First-principles data

Task: estimate the DFT-r2SCAN result for B6Ni21Yb2 in Fm-3m, #225.
Answer: ω_p 2.46 eV, RMS Fermi velocity 1.61 ×10⁵ m/s, figure of merit ρ_0λ 20.3 ×10⁻¹⁶ Ω m² and spin polarisation of the current 60 %

Task: estimate the DFT-r2SCAN result for CuIn3Sc12 in P4/mmm, #123.
Answer: ω_p 1.92 eV, RMS Fermi velocity 2.10 ×10⁵ m/s, figure of merit ρ_0λ 31.4 ×10⁻¹⁶ Ω m², ω_p,min 1.86 eV, ħω_p (max) 1.95 eV and ρλ along the most favorable axis 30.3 ×10⁻¹⁶ Ω m²

Q: What does DFT-r2SCAN give for BaPt2ZnAl in I-4m2?
A: The ω_p is 5.00 eV, the RMS Fermi velocity is 6.86 ×10⁵ m/s, the figure of merit ρ_0λ is 14.3 ×10⁻¹⁶ Ω m², the ω_p,min is 4.61 eV, the ħω_p (max) is 5.19 eV and the ρλ along the most favorable axis is 12.8 ×10⁻¹⁶ Ω m².

Task: estimate the DFT-r2SCAN result for Sr2MgPt4Al3 in P-4m2.
Answer: ω_p 4.78 eV, RMS Fermi velocity 6.75 ×10⁵ m/s, figure of merit ρ_0λ 14.9 ×10⁻¹⁶ Ω m², ω_p,min 4.02 eV, ħω_p (max) 5.12 eV and ρλ along the most favorable axis 12.6 ×10⁻¹⁶ Ω m²

Q: What does DFT-r2SCAN give for AlSr in Pmmn, #59?
A: The ω_p is 1.68 eV, the RMS Fermi velocity is 2.78 ×10⁵ m/s, the figure of merit ρ_0λ is 52.3 ×10⁻¹⁶ Ω m², the ω_p,min is 1.37 eV, the ħω_p (max) is 2.09 eV and the ρλ along the most favorable axis is 35.1 ×10⁻¹⁶ Ω m².

Task: estimate the DFT-r2SCAN result for IrMnTi2 in P4/mmm, #123.
Answer: ω_p 3.54 eV, RMS Fermi velocity 5.88 ×10⁵ m/s, figure of merit ρ_0λ 23.5 ×10⁻¹⁶ Ω m², ω_p,min 3.36 eV, ħω_p (max) 3.63 eV and ρλ along the most favorable axis 22.9 ×10⁻¹⁶ Ω m²

Task: estimate the DFT-r2SCAN result for MgCuAgAl in F-43m.
Answer: ω_p 7.67 eV, RMS Fermi velocity 13.1 ×10⁵ m/s and figure of merit ρ_0λ 11.1 ×10⁻¹⁶ Ω m²

Q: What does DFT-r2SCAN give for As4Pd3RhSr2 in P-4m2, #115?
A: The ω_p is 4.01 eV, the RMS Fermi velocity is 4.52 ×10⁵ m/s, the figure of merit ρ_0λ is 15.5 ×10⁻¹⁶ Ω m², the ω_p,min is 1.63 eV, the ħω_p (max) is 4.77 eV and the ρλ along the most favorable axis is 11.0 ×10⁻¹⁶ Ω m².

Task: estimate the DFT-r2SCAN result for YPdGa6 in P4/mmm.
Answer: ω_p 5.03 eV, RMS Fermi velocity 8.19 ×10⁵ m/s, figure of merit ρ_0λ 17.1 ×10⁻¹⁶ Ω m², ω_p,min 3.62 eV, ħω_p (max) 5.60 eV and ρλ along the most favorable axis 14.0 ×10⁻¹⁶ Ω m²

Task: estimate the r2SCAN+rVV10 result for HfSe4Sn in P2/m, #10.
Answer: ω_p 0.95 eV, RMS Fermi velocity 2.73 ×10⁵ m/s, figure of merit ρ_0λ 169 ×10⁻¹⁶ Ω m², ω_p,min 0.81 eV, ħω_p (max) 1.05 eV and ρλ along the most favorable axis 130 ×10⁻¹⁶ Ω m²

Q: What does DFT-r2SCAN give for Pt9Ta2Zn in P4/mmm, #123?
A: The ω_p is 1.98 eV, the RMS Fermi velocity is 5.69 ×10⁵ m/s, the figure of merit ρ_0λ is 81.4 ×10⁻¹⁶ Ω m², the ω_p,min is 1.93 eV, the ħω_p (max) is 2.08 eV and the ρλ along the most favorable axis is 69.6 ×10⁻¹⁶ Ω m².

Q: What does DFT-r2SCAN give for CuIrRh2Y4 in P4/mmm, #123?
A: The ω_p is 4.70 eV, the RMS Fermi velocity is 5.88 ×10⁵ m/s, the figure of merit ρ_0λ is 14.2 ×10⁻¹⁶ Ω m², the ω_p,min is 3.91 eV, the ħω_p (max) is 5.05 eV and the ρλ along the most favorable axis is 12.6 ×10⁻¹⁶ Ω m².

Q: What does DFT-r2SCAN give for CdO4Pd3 in Pm-3n, #223?
A: The ω_p is 1.01 eV, the RMS Fermi velocity is 1.81 ×10⁵ m/s and the figure of merit ρ_0λ is 98.7 ×10⁻¹⁶ Ω m².

Q: What does DFT-r2SCAN give for Zr2Ir3Si in R-3m?
A: The ω_p is 4.37 eV, the RMS Fermi velocity is 4.99 ×10⁵ m/s, the figure of merit ρ_0λ is 13.4 ×10⁻¹⁶ Ω m², the ω_p,min is 3.83 eV, the ħω_p (max) is 5.28 eV and the ρλ along the most favorable axis is 9.76 ×10⁻¹⁶ Ω m².

Task: estimate the r2SCAN+rVV10 result for AgTe3 in Im-3m.
Answer: ω_p 6.74 eV, RMS Fermi velocity 9.26 ×10⁵ m/s and figure of merit ρ_0λ 11.8 ×10⁻¹⁶ Ω m²

Task: estimate the DFT-r2SCAN result for C4Ta3Ti in Pm-3m, #221.
Answer: ω_p 7.21 eV, RMS Fermi velocity 8.68 ×10⁵ m/s and figure of merit ρ_0λ 8.30 ×10⁻¹⁶ Ω m²

Q: What does DFT-r2SCAN give for Ti2S in Pnma?
A: The ω_p is 2.73 eV, the RMS Fermi velocity is 2.40 ×10⁵ m/s, the figure of merit ρ_0λ is 17.6 ×10⁻¹⁶ Ω m², the ω_p,min is 2.45 eV, the ħω_p (max) is 2.95 eV and the ρλ along the most favorable axis is 15.9 ×10⁻¹⁶ Ω m².

Q: What does DFT-r2SCAN give for CeGe3Nb in P63/mmc, #194?
A: The ω_p is 2.15 eV, the RMS Fermi velocity is 2.83 ×10⁵ m/s, the figure of merit ρ_0λ is 35.4 ×10⁻¹⁶ Ω m², the ω_p,min is 1.99 eV, the ħω_p (max) is 2.44 eV and the ρλ along the most favorable axis is 30.2 ×10⁻¹⁶ Ω m².

Task: estimate the DFT-r2SCAN result for Ca3Ag(CO3)4 in C2.
Answer: ω_p 0.51 eV, RMS Fermi velocity 0.91 ×10⁵ m/s, figure of merit ρ_0λ 190 ×10⁻¹⁶ Ω m², ω_p,min 0.40 eV, ħω_p (max) 0.59 eV and ρλ along the most favorable axis 145 ×10⁻¹⁶ Ω m²

Task: estimate the r2SCAN+rVV10 result for Ge3S2TeY6 in C2/m, #12.
Answer: ω_p 2.10 eV, RMS Fermi velocity 5.32 ×10⁵ m/s, figure of merit ρ_0λ 62.2 ×10⁻¹⁶ Ω m², ω_p,min 1.89 eV, ħω_p (max) 2.23 eV and ρλ along the most favorable axis 56.0 ×10⁻¹⁶ Ω m²

Q: What does DFT-r2SCAN give for Ga9Ni2Sr3 in Immm, #71?
A: The ω_p is 3.60 eV, the RMS Fermi velocity is 4.83 ×10⁵ m/s, the figure of merit ρ_0λ is 19.6 ×10⁻¹⁶ Ω m², the ω_p,min is 2.60 eV, the ħω_p (max) is 4.36 eV and the ρλ along the most favorable axis is 14.0 ×10⁻¹⁶ Ω m².

Task: estimate the DFT-r2SCAN result for FeMn2NNi in P4/mmm, #123.
Answer: ω_p 3.47 eV, RMS Fermi velocity 3.95 ×10⁵ m/s, figure of merit ρ_0λ 17.3 ×10⁻¹⁶ Ω m², ω_p,min 3.31 eV, ħω_p (max) 3.54 eV and ρλ along the most favorable axis 16.9 ×10⁻¹⁶ Ω m²

Task: estimate the DFT-r2SCAN result for SnY2 in P-62m, #189.
Answer: ω_p 1.82 eV, RMS Fermi velocity 3.23 ×10⁵ m/s, figure of merit ρ_0λ 51.9 ×10⁻¹⁶ Ω m², ω_p,min 1.21 eV, ħω_p (max) 2.65 eV and ρλ along the most favorable axis 24.8 ×10⁻¹⁶ Ω m²

Task: estimate the DFT-r2SCAN result for CaCu2La2Si4Zn2 in Immm, #71.
Answer: ω_p 2.69 eV, RMS Fermi velocity 4.06 ×10⁵ m/s, figure of merit ρ_0λ 29.9 ×10⁻¹⁶ Ω m², ω_p,min 1.39 eV, ħω_p (max) 3.48 eV and ρλ along the most favorable axis 20.1 ×10⁻¹⁶ Ω m²

Q: What does DFT-r2SCAN give for Hf3TaC2As2 in P3m1?
A: The ω_p is 3.65 eV, the RMS Fermi velocity is 4.57 ×10⁵ m/s, the figure of merit ρ_0λ is 17.4 ×10⁻¹⁶ Ω m², the ω_p,min is 2.89 eV, the ħω_p (max) is 3.98 eV and the ρλ along the most favorable axis is 14.7 ×10⁻¹⁶ Ω m².

Task: estimate the DFT-r2SCAN result for BaCo2Al9 in P6/mmm.
Answer: ω_p 3.18 eV, RMS Fermi velocity 7.19 ×10⁵ m/s, figure of merit ρ_0λ 35.1 ×10⁻¹⁶ Ω m², ω_p,min 2.74 eV, ħω_p (max) 3.92 eV and ρλ along the most favorable axis 23.6 ×10⁻¹⁶ Ω m²

Q: What does DFT-r2SCAN give for BaSrPdSi3 in Fmmm?
A: The ω_p is 2.61 eV, the RMS Fermi velocity is 3.45 ×10⁵ m/s, the figure of merit ρ_0λ is 30.4 ×10⁻¹⁶ Ω m², the ω_p,min is 1.43 eV, the ħω_p (max) is 3.20 eV and the ρλ along the most favorable axis is 20.5 ×10⁻¹⁶ Ω m².

Task: estimate the DFT-r2SCAN result for ZrCoGe in P-62m.
Answer: ω_p 1.73 eV, RMS Fermi velocity 2.04 ×10⁵ m/s, figure of merit ρ_0λ 41.8 ×10⁻¹⁶ Ω m², ω_p,min 1.47 eV, ħω_p (max) 2.16 eV and ρλ along the most favorable axis 25.2 ×10⁻¹⁶ Ω m²

Q: What does DFT-r2SCAN give for Ca3Cu8Ga3 in C2/m, #12?
A: The ω_p is 4.40 eV, the RMS Fermi velocity is 5.48 ×10⁵ m/s, the figure of merit ρ_0λ is 15.0 ×10⁻¹⁶ Ω m², the ω_p,min is 3.89 eV, the ħω_p (max) is 4.91 eV and the ρλ along the most favorable axis is 11.6 ×10⁻¹⁶ Ω m².

Task: estimate the DFT-r2SCAN result for B4Ca2Rh3Ru2 in Fmmm, #69.
Answer: ω_p 3.23 eV, RMS Fermi velocity 3.36 ×10⁵ m/s, figure of merit ρ_0λ 17.5 ×10⁻¹⁶ Ω m², ω_p,min 2.60 eV, ħω_p (max) 3.72 eV and ρλ along the most favorable axis 14.6 ×10⁻¹⁶ Ω m²

Task: estimate the DFT-r2SCAN result for In4PdPt3Sr2 in P-4m2, #115.
Answer: ω_p 4.52 eV, RMS Fermi velocity 6.28 ×10⁵ m/s, figure of merit ρ_0λ 15.8 ×10⁻¹⁶ Ω m², ω_p,min 3.35 eV, ħω_p (max) 5.01 eV and ρλ along the most favorable axis 12.6 ×10⁻¹⁶ Ω m²

Task: estimate the DFT-r2SCAN result for Mo4Nb5V in P4/mmm, #123.
Answer: ω_p 5.44 eV, RMS Fermi velocity 5.00 ×10⁵ m/s, figure of merit ρ_0λ 9.22 ×10⁻¹⁶ Ω m², ω_p,min 4.23 eV, ħω_p (max) 5.95 eV and ρλ along the most favorable axis 7.70 ×10⁻¹⁶ Ω m²